- CaTa4O11 (space group P6322): r2SCAN centre of the most intense infrared absorption band 276 cm^-1, infrared intensity I_IR of the strongest IR-active phonon 3808 km/mol, total infrared intensity 26715 km/mol, highest infrared-active longitudinal optical mode frequency 908 cm^-1
- Y4OsBr4 (space group C2/c, monoclinic): r²SCAN+rVV10 and r²SCAN centre of the most intense infrared absorption band 142 cm^-1, infrared intensity I_IR of the strongest IR-active phonon 605 km/mol, total infrared intensity 1838 km/mol, highest infrared-active longitudinal optical mode frequency 212 cm^-1
- Bi3ScSe6 (space group P21/m): r²SCAN+rVV10 and r²SCAN centre of the most intense infrared absorption band 119 cm^-1, infrared intensity I_IR of the strongest IR-active phonon 746 km/mol, total infrared intensity 4717 km/mol, highest infrared-active longitudinal optical mode frequency 230 cm^-1
- Ca4P2Te (space group I-42d, tetragonal): r²SCAN+rVV10 and r²SCAN centre of the most intense infrared absorption band 264 cm^-1, infrared intensity I_IR of the strongest IR-active phonon 1108 km/mol, total infrared intensity 3706 km/mol, highest infrared-active longitudinal optical mode frequency 337 cm^-1
- Sr3(BO3)As (space group P63/mmc, hexagonal): r2SCAN centre of the most intense infrared absorption band 1247 cm^-1, infrared intensity I_IR of the strongest IR-active phonon 3122 km/mol, total infrared intensity 5391 km/mol, highest infrared-active longitudinal optical mode frequency 1291 cm^-1
- CrB2O4 (space group C2/c): r²SCAN+U and HSE06 centre of the most intense infrared absorption band 1030 cm^-1, infrared intensity I_IR of the strongest IR-active phonon 1783 km/mol, total infrared intensity 6399 km/mol, highest infrared-active longitudinal optical mode frequency 1256 cm^-1
- Rb2CO3 (rubidium carbonate) (space group P21/c, monoclinic): r2SCAN centre of the most intense infrared absorption band 1400 cm^-1, infrared intensity I_IR of the strongest IR-active phonon 1334 km/mol, total infrared intensity 3098 km/mol, highest infrared-active longitudinal optical mode frequency 1493 cm^-1
- Fe2O(SO4)2 (space group C2/m, monoclinic): r²SCAN+U and HSE06 centre of the most intense infrared absorption band 1139 cm^-1, infrared intensity I_IR of the strongest IR-active phonon 1948 km/mol, total infrared intensity 13039 km/mol, highest infrared-active longitudinal optical mode frequency 1288 cm^-1
- PbZrO3 (lead zirconate) (space group Pba2, orthorhombic): r2SCAN centre of the most intense infrared absorption band 237 cm^-1, infrared intensity I_IR of the strongest IR-active phonon 1001 km/mol, total infrared intensity 6921 km/mol, highest infrared-active longitudinal optical mode frequency 777 cm^-1
- Sr3ZnCoO6 (space group C2/c, monoclinic): r²SCAN+U and PBEsol+U centre of the most intense infrared absorption band 258 cm^-1, infrared intensity I_IR of the strongest IR-active phonon 1218 km/mol, total infrared intensity 6893 km/mol, highest infrared-active longitudinal optical mode frequency 609 cm^-1
- SrGeO3 (strontium germanate) (space group P-1, triclinic): r2SCAN centre of the most intense infrared absorption band 757 cm^-1, infrared intensity I_IR of the strongest IR-active phonon 349 km/mol, total infrared intensity 2515 km/mol, highest infrared-active longitudinal optical mode frequency 856 cm^-1
- Ni3Sb4O6F6 (space group I-43m, cubic): r²SCAN+U and HSE06 centre of the most intense infrared absorption band 721 cm^-1, infrared intensity I_IR of the strongest IR-active phonon 3484 km/mol, total infrared intensity 8734 km/mol, highest infrared-active longitudinal optical mode frequency 775 cm^-1
- MgPdPt2O6 (space group Cmmm, orthorhombic): r2SCAN centre of the most intense infrared absorption band 614 cm^-1, infrared intensity I_IR of the strongest IR-active phonon 1550 km/mol, total infrared intensity 4293 km/mol, highest infrared-active longitudinal optical mode frequency 737 cm^-1
- Lu2MnS4 thiospinel: r²SCAN and HSE06 centre of the most intense infrared absorption band 190 cm^-1, infrared intensity I_IR of the strongest IR-active phonon 1779 km/mol, total infrared intensity 2915 km/mol, highest infrared-active longitudinal optical mode frequency 342 cm^-1
- chalcopyrite GaAlAs2: r2SCAN centre of the most intense infrared absorption band 355 cm^-1, infrared intensity I_IR of the strongest IR-active phonon 523 km/mol, total infrared intensity 1053 km/mol, highest infrared-active longitudinal optical mode frequency 377 cm^-1
- AgAl5S8 (space group F-43m, cubic): r2SCAN centre of the most intense infrared absorption band 361 cm^-1, infrared intensity I_IR of the strongest IR-active phonon 4339 km/mol, total infrared intensity 8341 km/mol, highest infrared-active longitudinal optical mode frequency 482 cm^-1
- La6TeO12 (space group R-3, rhombohedral): r2SCAN centre of the most intense infrared absorption band 319 cm^-1, infrared intensity I_IR of the strongest IR-active phonon 5435 km/mol, total infrared intensity 16822 km/mol, highest infrared-active longitudinal optical mode frequency 635 cm^-1
- CuGaSiSe4 (space group I-4, tetragonal): r2SCAN centre of the most intense infrared absorption band 413 cm^-1, infrared intensity I_IR of the strongest IR-active phonon 564 km/mol, total infrared intensity 1589 km/mol, highest infrared-active longitudinal optical mode frequency 428 cm^-1
- BaZnS2 (space group Pnma): r²SCAN+rVV10 and r²SCAN centre of the most intense infrared absorption band 169 cm^-1, infrared intensity I_IR of the strongest IR-active phonon 471 km/mol, total infrared intensity 1266 km/mol, highest infrared-active longitudinal optical mode frequency 370 cm^-1
- pyroxene-type BiGaO3: r2SCAN centre of the most intense infrared absorption band 342 cm^-1, infrared intensity I_IR of the strongest IR-active phonon 1044 km/mol, total infrared intensity 4284 km/mol, highest infrared-active longitudinal optical mode frequency 727 cm^-1
- Rb2NiO2 (space group I4/mmm): r²SCAN+U and HSE06 centre of the most intense infrared absorption band 834 cm^-1, infrared intensity I_IR of the strongest IR-active phonon 719 km/mol, total infrared intensity 1179 km/mol, highest infrared-active longitudinal optical mode frequency 893 cm^-1
- AgAlTeSe (space group Cc, monoclinic): r²SCAN+rVV10 and r²SCAN centre of the most intense infrared absorption band 341 cm^-1, infrared intensity I_IR of the strongest IR-active phonon 255 km/mol, total infrared intensity 963 km/mol, highest infrared-active longitudinal optical mode frequency 369 cm^-1
- SrCaPb (space group Pnma, orthorhombic): r2SCAN centre of the most intense infrared absorption band 82 cm^-1, infrared intensity I_IR of the strongest IR-active phonon 128 km/mol, total infrared intensity 524 km/mol, highest infrared-active longitudinal optical mode frequency 176 cm^-1
- NiFeTa4O12 (space group Cmmm, orthorhombic): r²SCAN+U and HSE06 centre of the most intense infrared absorption band 279 cm^-1, infrared intensity I_IR of the strongest IR-active phonon 7860 km/mol, total infrared intensity 27034 km/mol, highest infrared-active longitudinal optical mode frequency 875 cm^-1
- BiSb3Te6 (space group P21/m, monoclinic): r²SCAN+rVV10 and r²SCAN centre of the most intense infrared absorption band 75 cm^-1, infrared intensity I_IR of the strongest IR-active phonon 1450 km/mol, total infrared intensity 4221 km/mol, highest infrared-active longitudinal optical mode frequency 173 cm^-1
- BaPr2ZnO5 (space group I4/mcm, tetragonal): r2SCAN centre of the most intense infrared absorption band 180 cm^-1, infrared intensity I_IR of the strongest IR-active phonon 1624 km/mol, total infrared intensity 7060 km/mol, highest infrared-active longitudinal optical mode frequency 650 cm^-1
- Ni(SO4)2 (space group C2/m): r²SCAN+U+rVV10 and PBEsol+U centre of the most intense infrared absorption band 558 cm^-1, infrared intensity I_IR of the strongest IR-active phonon 3574 km/mol, total infrared intensity 11726 km/mol, highest infrared-active longitudinal optical mode frequency 1287 cm^-1
- NbVO4 (space group I41md, tetragonal): PBEsol+U centre of the most intense infrared absorption band 81 cm^-1, infrared intensity I_IR of the strongest IR-active phonon 2432 km/mol, total infrared intensity 10818 km/mol, highest infrared-active longitudinal optical mode frequency 749 cm^-1
- double perovskite Mn2FeReO6: PBEsol+U centre of the most intense infrared absorption band 523 cm^-1, infrared intensity I_IR of the strongest IR-active phonon 1403 km/mol, total infrared intensity 11472 km/mol, highest infrared-active longitudinal optical mode frequency 666 cm^-1
- Mg2TeSe (space group I-42d, tetragonal): r²SCAN+rVV10 and r²SCAN centre of the most intense infrared absorption band 269 cm^-1, infrared intensity I_IR of the strongest IR-active phonon 359 km/mol, total infrared intensity 1106 km/mol, highest infrared-active longitudinal optical mode frequency 320 cm^-1
- Ca2TeO5 (space group C2/c, monoclinic): r2SCAN centre of the most intense infrared absorption band 296 cm^-1, infrared intensity I_IR of the strongest IR-active phonon 983 km/mol, total infrared intensity 5413 km/mol, highest infrared-active longitudinal optical mode frequency 786 cm^-1
- 24R-silicon carbide: r2SCAN centre of the most intense infrared absorption band 800 cm^-1, infrared intensity I_IR of the strongest IR-active phonon 1673 km/mol, total infrared intensity 2581 km/mol, highest infrared-active longitudinal optical mode frequency 978 cm^-1; vs lab value: SiC (3C, F-43m): zone-centre LO phonon = 972.9 cm⁻¹ (strain-free, Raman scattering)